formula	symmetry	case	method	surface energy per unit area [J m-2]
CuMnNaSe2	P3m1	(11-20) surface	DFT (r2SCAN)	0.5
AlBrF4	P21/c	(2 1 0) surface	DFT (r2SCAN)	0.4